At the hybrid DFT (HSE06) level, the complex formed by a Ga-on-Hf substitution and an O monovacancy in HfZrO4 (hafnium zirconate) (space group Pc) (O site, 2 Hf + 1 Zr neighbours at a mean 2.11 Å, net moment 0 μB at charge -1 and 1 μB at charge -2) (remark: from an extrapolated curve; such values missed their lab check) shows an E_rel (q = -2, from the q = -1 geometry) of 0.84 eV and a Huang–Rhys factor S for relaxation in charge state -2 from the geometry of charge state -1 of 35.
At the DD-r2SCAN level, the complex formed by a Ca-on-Al substitution and a N monovacancy in w-aluminium nitride (μ_tot(q = +2) = 0 μB, μ_tot(q = +1) = 1 μB) (remark: such values missed their lab check) shows an E_rel (q = +2, from the q = +1 geometry) of 1.16 eV, a Huang–Rhys factor S for relaxation in charge state +2 from the geometry of charge state +1 of 30, an energy of the effective phonon mode at charge +2, 1D configuration coordinate for the +2/+1 transition of 34 meV, an E_rel (q = +1, from the q = +2 geometry) of 1.25 eV, a Huang–Rhys factor S for relaxation in charge state +1 from the geometry of charge state +2 of 29 and an energy of the effective phonon mode at charge +1, 1D configuration coordinate for the +2/+1 transition of 38 meV.
At the DD-r2SCAN level, the complex formed by a C-on-Si substitution and a Ti-on-Si substitution in beta-trisilicon tetranitride (space group P63/m) (spin-polarized, total moment 1 μB at charge state -1 and 0 μB at charge state -2, not the lowest-energy structure but a metastable one at charge state -1) (remark: the spin is unsure; a lower electronic state was found; such values missed their lab check) shows an E_rel (q = -1, from the q = -2 geometry) of 1.42 eV, a Huang–Rhys factor S for relaxation in charge state -1 from the geometry of charge state -2 of 29, an energy of the effective phonon mode at charge -1, 1D configuration coordinate for the -1/-2 transition of 45 meV, an E_rel (q = -2, from the q = -1 geometry) of 1.40 eV, a Huang–Rhys factor S for relaxation in charge state -2 from the geometry of charge state -1 of 20 and an energy of the effective phonon mode at charge -2, 1D configuration coordinate for the -1/-2 transition of 66 meV.
At the hybrid DFT (HSE06) level, Ba on Zr's site in monoclinic ZrO2 (space group P21/c) (net spin 2 μB at charge +2 and 1 μB at charge +1) (remark: the same atoms are lower as another defect; from an extrapolated curve; such values missed their lab check) shows an E_rel (q = +2, from the q = +1 geometry) of 1.23 eV and a Huang–Rhys factor S for relaxation in charge state +2 from the geometry of charge state +1 of 33.
According to HISS, a vanadium-on-Si substitution in 3C-carborundum (space group F-43m) (μ_tot(q = +1) = 0 μB, μ_tot(q = 0) = 1 μB) (remark: such values missed their lab check) has an E_rel (q = +1, from the q = 0 geometry) of 0.39 eV, a Huang–Rhys factor S for relaxation in charge state +1 from the geometry of charge state 0 of 4.3, an energy of the effective phonon mode at charge +1, 1D configuration coordinate for the +1/0 transition of 83 meV, an E_rel (q = 0, from the q = +1 geometry) of 0.40 eV, a Huang–Rhys factor S for relaxation in charge state 0 from the geometry of charge state +1 of 4.5 and an energy of the effective phonon mode at charge 0, 1D configuration coordinate for the +1/0 transition of 83 meV.
At the DFT (r2SCAN) level, the complex formed by a C-on-O substitution and an O monovacancy in m-hafnium(IV) oxide (at O sites with 4 Hf neighbors (average 2.20 Å) and 3 Hf neighbors (average 2.08 Å), spin moment 0 μB in the 0 charge state and 1 μB in the -1 charge state) (remark: such values missed their lab check) shows an E_rel (q = 0, from the q = -1 geometry) of 1.03 eV, a Huang–Rhys factor S for relaxation in charge state 0 from the geometry of charge state -1 of 34, an energy of the effective phonon mode at charge 0, 1D configuration coordinate for the 0/-1 transition of 24 meV, an E_rel (q = -1, from the q = 0 geometry) of 0.95 eV, a Huang–Rhys factor S for relaxation in charge state -1 from the geometry of charge state 0 of 32 and an energy of the effective phonon mode at charge -1, 1D configuration coordinate for the 0/-1 transition of 24 meV.
At the DD-r2SCAN level, an Al-on-Ti substitution in antiferrodistortive strontium titanium trioxide (μ_tot(q = +1) = 2 μB, μ_tot(q = 0) = 1 μB) (remark: one charge is never the lowest (negative U); depends on the cell's size; may include a distortion of the host itself; from an extrapolated curve; such values missed their lab check) shows an E_rel (q = +1, from the q = 0 geometry) of 1.06 eV and a Huang–Rhys factor S for relaxation in charge state +1 from the geometry of charge state 0 of 23.
According to DD-r2SCAN, Mn on Al's site in rhombohedral LaAlO3 (space group R-3c) (net spin 3 μB at charge +1 and 4 μB at charge 0) (remark: such values missed their lab check) has an E_rel (q = +1, from the q = 0 geometry) of 1.37 eV, a Huang–Rhys factor S for relaxation in charge state +1 from the geometry of charge state 0 of 29, an energy of the effective phonon mode at charge +1, 1D configuration coordinate for the +1/0 transition of 42 meV, an E_rel (q = 0, from the q = +1 geometry) of 1.49 eV, a Huang–Rhys factor S for relaxation in charge state 0 from the geometry of charge state +1 of 32 and an energy of the effective phonon mode at charge 0, 1D configuration coordinate for the +1/0 transition of 41 meV.
According to hybrid DFT (HSE06), a Se-on-Zn antisite defect in sphalerite zinc monoselenide (μ_tot(q = +2) = 0 μB, μ_tot(q = +1) = 1 μB) (remark: such values missed their lab check) has an E_rel (q = +2, from the q = +1 geometry) of 0.72 eV, a Huang–Rhys factor S for relaxation in charge state +2 from the geometry of charge state +1 of 45, an energy of the effective phonon mode at charge +2, 1D configuration coordinate for the +2/+1 transition of 15 meV, an E_rel (q = +1, from the q = +2 geometry) of 0.94 eV, a Huang–Rhys factor S for relaxation in charge state +1 from the geometry of charge state +2 of 59 and an energy of the effective phonon mode at charge +1, 1D configuration coordinate for the +2/+1 transition of 15 meV.
At the DD-r2SCAN level, C on O's site next to a vacancy of O in alpha-Al2O3 (space group R-3c) (net spin 0 μB at charge +2 and 1 μB at charge +1, in a metastable form at charge +2) (remark: a lower electronic state was found; such values missed their lab check) shows an E_rel (q = +2, from the q = +1 geometry) of 1.42 eV and an E_rel (q = +1, from the q = +2 geometry) of 3.66 eV.
At the DFT (r2SCAN) level, Rh on Ga's site in zinc-blende GaP (space group F-43m) (net spin 3 μB at charge -1 and 2 μB at charge -2) (remark: such values missed their lab check) shows an E_rel (q = -1, from the q = -2 geometry) of 0.18 eV, a Huang–Rhys factor S for relaxation in charge state -1 from the geometry of charge state -2 of 9.8, an energy of the effective phonon mode at charge -1, 1D configuration coordinate for the -1/-2 transition of 17 meV, an E_rel (q = -2, from the q = -1 geometry) of 0.17 eV, a Huang–Rhys factor S for relaxation in charge state -2 from the geometry of charge state -1 of 9.5 and an energy of the effective phonon mode at charge -2, 1D configuration coordinate for the -1/-2 transition of 17 meV.
According to hybrid DFT (HSE06), a Sn-on-As substitution in ZB gallium monoarsenide (μ_tot(q = 0) = 1 μB, μ_tot(q = -1) = 0 μB) (remark: from an extrapolated curve; such values missed their lab check) has an E_rel (q = 0, from the q = -1 geometry) of 0.11 eV and a Huang–Rhys factor S for relaxation in charge state 0 from the geometry of charge state -1 of 6.5.
At the hybrid DFT (HSE06) level, a Sn-on-La substitution in hexagonal lanthanum sesquioxide (spin-polarized, total moment 0 μB at charge state +1 and 1 μB at charge state 0, not the lowest-energy structure but a metastable one at charge state 0) (remark: one charge is never the lowest (negative U); such values missed their lab check) shows an E_rel (q = +1, from the q = 0 geometry) of 2.20 eV.
At the hybrid DFT (HSE06) level, a Co-on-Ti substitution in rutile titanium(IV) oxide (spin-polarized, total moment 1 μB at charge state 0 and 2 μB at charge state -1, not the lowest-energy structure but a metastable one at charge state -1) (remark: the same atoms are lower as another defect; a lower electronic state was found; depends on the cell's size; such values missed their lab check) shows an E_rel (q = 0, from the q = -1 geometry) of 1.03 eV, a Huang–Rhys factor S for relaxation in charge state 0 from the geometry of charge state -1 of 35, an energy of the effective phonon mode at charge 0, 1D configuration coordinate for the 0/-1 transition of 24 meV, an E_rel (q = -1, from the q = 0 geometry) of 1.17 eV, a Huang–Rhys factor S for relaxation in charge state -1 from the geometry of charge state 0 of 37 and an energy of the effective phonon mode at charge -1, 1D configuration coordinate for the 0/-1 transition of 27 meV.
According to DFT (r2SCAN), a Bi-on-Zn substitution in zincite (zinc monoxide) (μ_tot(q = +3) = 0 μB, μ_tot(q = +2) = 1 μB) (remark: one charge would lose its carrier to a band; from an extrapolated curve; such values missed their lab check) has an E_rel (q = +3, from the q = +2 geometry) of 0.42 eV and a Huang–Rhys factor S for relaxation in charge state +3 from the geometry of charge state +2 of 12.
According to DFT (r2SCAN), the complex formed by B at a substitutional site and S at a substitutional site in diamond-cubic germanium (μ_tot(q = +1) = 0 μB, μ_tot(q = 0) = 1 μB) (remark: such values missed their lab check) has an E_rel (q = +1, from the q = 0 geometry) of 0.18 eV, a Huang–Rhys factor S for relaxation in charge state +1 from the geometry of charge state 0 of 13, an energy of the effective phonon mode at charge +1, 1D configuration coordinate for the +1/0 transition of 14 meV, an E_rel (q = 0, from the q = +1 geometry) of 0.04 eV, a Huang–Rhys factor S for relaxation in charge state 0 from the geometry of charge state +1 of 3.3 and an energy of the effective phonon mode at charge 0, 1D configuration coordinate for the +1/0 transition of 11 meV.
At the hybrid DFT (HSE06) level, interstitial Cu in zinc-blende SiGe (space group F-43m) (an ordered alloy, net spin 0 μB at charge +1 and 1 μB at charge 0) (remark: such values missed their lab check) shows an E_rel (q = +1, from the q = 0 geometry) of 0.01 eV, a Huang–Rhys factor S for relaxation in charge state +1 from the geometry of charge state 0 of 0.51, an energy of the effective phonon mode at charge +1, 1D configuration coordinate for the +1/0 transition of 29 meV, an E_rel (q = 0, from the q = +1 geometry) of 0.01 eV, a Huang–Rhys factor S for relaxation in charge state 0 from the geometry of charge state +1 of 0.49 and an energy of the effective phonon mode at charge 0, 1D configuration coordinate for the +1/0 transition of 28 meV.
At the DFT (r2SCAN) level, the complex formed by a C-on-O substitution and an O monovacancy in β-gallium sesquioxide (first O site 3-coordinate by Ga, mean 1.91 Å, second O site 4-coordinate by Ga, mean 2.01 Å, spin-only moments 0 μB (charge +2) and 1 μB (charge +1), charge +2 in a higher-lying local minimum) (remark: one charge is never the lowest (negative U); such values missed their lab check) shows an E_rel (q = +2, from the q = +1 geometry) of 0.82 eV, a Huang–Rhys factor S for relaxation in charge state +2 from the geometry of charge state +1 of 17, an energy of the effective phonon mode at charge +2, 1D configuration coordinate for the +2/+1 transition of 39 meV, an E_rel (q = +1, from the q = +2 geometry) of 0.86 eV, a Huang–Rhys factor S for relaxation in charge state +1 from the geometry of charge state +2 of 18 and an energy of the effective phonon mode at charge +1, 1D configuration coordinate for the +2/+1 transition of 40 meV.
At the DD-r2SCAN level, the complex formed by a Sc-on-Ga substitution and the N self-interstitial in wurtzite gallium mononitride (space group P63mc) (μ_tot(q = 0) = 1 μB, μ_tot(q = -1) = 0 μB) (remark: such values missed their lab check) shows an E_rel (q = 0, from the q = -1 geometry) of 1.02 eV, a Huang–Rhys factor S for relaxation in charge state 0 from the geometry of charge state -1 of 36, an energy of the effective phonon mode at charge 0, 1D configuration coordinate for the 0/-1 transition of 26 meV, an E_rel (q = -1, from the q = 0 geometry) of 0.91 eV, a Huang–Rhys factor S for relaxation in charge state -1 from the geometry of charge state 0 of 19 and an energy of the effective phonon mode at charge -1, 1D configuration coordinate for the 0/-1 transition of 44 meV.
According to HISS, Pt on Si's site next to S on Si's site in diamond cubic Si (space group Fd-3m) (net spin 0 μB at charge +2 and 1 μB at charge +1) (remark: such values missed their lab check) has an E_rel (q = +2, from the q = +1 geometry) of 0.14 eV, a Huang–Rhys factor S for relaxation in charge state +2 from the geometry of charge state +1 of 6.3, an energy of the effective phonon mode at charge +2, 1D configuration coordinate for the +2/+1 transition of 23 meV, an E_rel (q = +1, from the q = +2 geometry) of 0.14 eV, a Huang–Rhys factor S for relaxation in charge state +1 from the geometry of charge state +2 of 6.1 and an energy of the effective phonon mode at charge +1, 1D configuration coordinate for the +2/+1 transition of 22 meV.
At the HISS level, Cl at a substitutional site in C (carbon) (space group Fd-3m) (μ_tot(q = 0) = 3 μB, μ_tot(q = -1) = 2 μB) (remark: the spin is unsure; such values missed their lab check) shows an E_rel (q = 0, from the q = -1 geometry) of 0.47 eV, a Huang–Rhys factor S for relaxation in charge state 0 from the geometry of charge state -1 of 8.3, an energy of the effective phonon mode at charge 0, 1D configuration coordinate for the 0/-1 transition of 58 meV, an E_rel (q = -1, from the q = 0 geometry) of 0.51 eV, a Huang–Rhys factor S for relaxation in charge state -1 from the geometry of charge state 0 of 7.9 and an energy of the effective phonon mode at charge -1, 1D configuration coordinate for the 0/-1 transition of 64 meV.
According to hybrid DFT (HSE06), Co on Zn's site in zinc-blende ZnS (space group F-43m) (net spin 3 μB at charge 0 and 2 μB at charge -1) (remark: such values missed their lab check) has an E_rel (q = 0, from the q = -1 geometry) of 0.28 eV, a Huang–Rhys factor S for relaxation in charge state 0 from the geometry of charge state -1 of 12, an energy of the effective phonon mode at charge 0, 1D configuration coordinate for the 0/-1 transition of 19 meV, an E_rel (q = -1, from the q = 0 geometry) of 0.26 eV, a Huang–Rhys factor S for relaxation in charge state -1 from the geometry of charge state 0 of 11 and an energy of the effective phonon mode at charge -1, 1D configuration coordinate for the 0/-1 transition of 19 meV.
According to HISS, Os on In's site in bixbyite In2O3 (space group Ia-3) (on the In site with 6 O neighbours at a mean 2.18 Å, net spin 2 μB at charge +3 and 3 μB at charge +2, in a metastable form at charge +3) (remark: such values missed their lab check) has an E_rel (q = +3, from the q = +2 geometry) of 0.93 eV, a Huang–Rhys factor S for relaxation in charge state +3 from the geometry of charge state +2 of 21, an energy of the effective phonon mode at charge +3, 1D configuration coordinate for the +3/+2 transition of 39 meV, an E_rel (q = +2, from the q = +3 geometry) of 1.03 eV, a Huang–Rhys factor S for relaxation in charge state +2 from the geometry of charge state +3 of 24 and an energy of the effective phonon mode at charge +2, 1D configuration coordinate for the +3/+2 transition of 39 meV.
At the hybrid DFT (HSE06) level, a Mn-on-Si substitution in sinoite (disilicon dinitride oxide) (μ_tot(q = 0) = 3 μB, μ_tot(q = -1) = 4 μB) (remark: such values missed their lab check) shows an E_rel (q = 0, from the q = -1 geometry) of 0.92 eV, a Huang–Rhys factor S for relaxation in charge state 0 from the geometry of charge state -1 of 15, an energy of the effective phonon mode at charge 0, 1D configuration coordinate for the 0/-1 transition of 52 meV, an E_rel (q = -1, from the q = 0 geometry) of 1.00 eV, a Huang–Rhys factor S for relaxation in charge state -1 from the geometry of charge state 0 of 17 and an energy of the effective phonon mode at charge -1, 1D configuration coordinate for the 0/-1 transition of 51 meV.